formula; system; functional; remark; mean Born effective charge of Ca along a [e]; mean Born effective charge of Ca along b [e]; mean Born effective charge of Ca along c [e]; mean Born effective charge of Ba along a [e]; mean Born effective charge of Ba along b [e]; mean Born effective charge of Ba along c [e]
rock-salt CaO supercell with 1 of its 16 Ca atoms replaced by Ba; relaxed to zero stress in Im-3m, pseudocubic axes chosen a ≤ b ≤ c; PBEsol on r2SCAN+rVV10 geometries; not checked against measurements; 2.36; 2.36; 2.36; 2.79; 2.79; 2.79